formula; space group; system; theory; remark; result
monoclinic ZrO2; P21/c; F on O's site next to Sr on Zr's site, charge 0, spin 1/2, on the O site with 3 Zr at a mean 2.09 Å, about C1 symmetry, nucleus: Zr with 7 O at 2.04 to 2.31 Å, 3.94 Å from the atom with the most spin; PBEsol on HSE06 geometries; "this charge is never the stable one; the isotropic part lacks core polarization"; axial ⁹¹Zr hyperfine coupling b (A∥ = a + 2b) -4.52 MHz
alpha-AlF3 (01-12) slab with one surplus AlF3 formula unit on the surface; -; ligand transfer F* + SnCl4 → Cl* + SnFCl3, which hands Cl to the added Al atom (originally bonded to 5 F), 1.92 nm^2 surface supercell; ωB97M-V//r2SCAN+rVV10; not checked against measurements; "adsorption energy before reaction (negative if bound) -1.41 eV; reaction energy (from the separated reactants to the separated products) 0.64 eV; reaction energy (from the separated reactants to the adsorbed products, before desorption) -1.32 eV; desorption energy of the gaseous product 1.96 eV"
the aqueous cleavage of the Si-O bond of Si(NH2)2(OH)-OSiH3 (a cluster model of silicon oxynitride) by HF with H3PO4; -; 3 further explicit waters, etchant at 1 mol/L, its parts already together, associative path; ωB97M-V/SMD//B3LYP-D4; this method missed its lab check; "Gibbs energy of the fourth intermediate relative to the separated reactants (adduct, 25 °C) -73.6 kJ/mol; Gibbs energy of the fifth intermediate relative to the separated reactants (adduct, 25 °C) -63.8 kJ/mol; Gibbs energy of the sixth transition state relative to the separated reactants (Si-O breaks, 25 °C) -40.1 kJ/mol; Gibbs energy of the product complex relative to the separated reactants (25 °C) -73.6 kJ/mol"
Hf/C co-substituted B1-Al0.67Sc0.33N (Hf on 2.08% of cation sites, C on 2.08% of anion sites); -; zero pressure, one Al31Sc16HfCN47 SQS; DFT-r2SCAN; the same calculation in r2SCAN+rVV10 missed its lab check; energy relative to the wurtzite phase 141.9 meV per formula unit
pristine (110) surface of rutile TiO2; -; ordered monolayer of the phosphonic acid C11H25O4P (R-PO(OH)2 → RPO3H* + H*, R = 11-hydroxyundecyl, H* on a surface anion), 5.23 molecules per square nanometre, with 2 in the computational cell; BEEF-vdW on rev-vdW-DF2 geometries; "this kind of calculation missed its lab check; sensitive to the slab's thickness; such changes were mostly too negative; not every molecule is bonded to the surface; protons moved, so the layer isn't quite the equation's product"; change in work function on coating (the step in the vacuum level, with no band bending) -0.15 eV
c-Si; -; substitutional Mo impurity, q = -1, 1 unpaired spin, without phonon-carrier scattering; HSE06 (partly with r2SCAN force constants) + T-matrix and Boltzmann transport; "the same calculation in r2SCAN missed its lab check on dopants that give free carriers; leaves out scattering by the defect's spin or reorientation; from a small supercell, whose images affect the defect strongly; the force constants are rough"; "lattice thermal conductivity at 300 K (1e17 defects/cm³) 173 W/(m K); lattice thermal conductivity at 300 K (1e18 defects/cm³) 167 W/(m K); lattice thermal conductivity at 300 K (1e19 defects/cm³) 138 W/(m K); lattice thermal conductivity at 300 K (1e20 defects/cm³) 76.6 W/(m K)"
the reaction HCOOH* → HCO* + OH* on Ru(0001) precovered with 0.6 cymene per nm²; -; 1.59 nm² cell, cymene: p-cymene; optB88-vdW//rev-vdW-DF2; "not checked against measurements; an adsorbed state may be short-lived"; reaction energy (each species adsorbed separately) -0.46 eV
HfO2; Pca21; C on O's site next to Sc on Hf's site, charge 0, spin 1/2, on the O site with 3 Hf at a mean 2.10 Å, about C1 symmetry, nucleus: C with 1 O at 1.42 Å, 1 Sc at 2.21 Å and 3 Hf at 2.21 to 2.75 Å, part of the defect and with the most spin; r2SCAN on HSE06 geometries; "this charge is never the stable one; the electron may be partly the host's own"; net spin on the atom (in its Voronoi cell) 0.615 electrons
rhombohedral MoS2; -; Rh replacing Mo; DD-RSH-CAM; a charge may not be stable; lowest stable charge -2 e
gas-phase ion-pair formation e⁻ + SbMe2(NEtMe) → SbMe2⁻ + NEtMe⁺ (rearranged) + e⁻; -; -; PBE0-D3(BJ)//ωB97X-D3(BJ); not checked against measurements; thermochemical threshold energy at 0 K 6.59 eV
hydroxylated α-cristobalite SiO2(101) (single silanols, 4.9 OH/nm²); -; "reaction O-AlMeCl* + H → O-AlCl(CH2)* + H2 (hydrogen abstraction by a radical; following O-H* + AlMe2Cl → O-AlMeCl* + CH4; the grafted Al is bonded to one O and one OH of the surface), slab area 1.63 nm² per cell"; rev-vdW-DF2//r2SCAN+rVV10; "not checked against measurements; no other adsorption site was searched"; adsorption energy before reaction (negative if bound) -0.07 eV
initially bare diamond(100), with symmetric dimers (2×1), after adsorbing 7.9 HF per nm²; -; 1.01 nm² cell; r2SCAN+rVV10; "from a provisional projection; r2SCAN+rVV10's magnetism here may be an artefact"; "mean H-C ICOHP (added H bonded to 1 C) -8.45 eV; mean H-C bond order ICOBI (added H bonded to 1 C) 0.90"